Task: estimate the r²SCAN+rVV10 result for the reaction Zn(C2H5)2(g) + NH2* → NH(ZnC2H5)* + C2H6(g) (exchange with a surface group; the two bonds swap partners) at a surface Ga atom on otherwise clean GaN(10-10) (a neighbouring N bears H, 1.32 nm² cell).
Answer: length of the newly formed Zn-N bond in the product 1.86 Å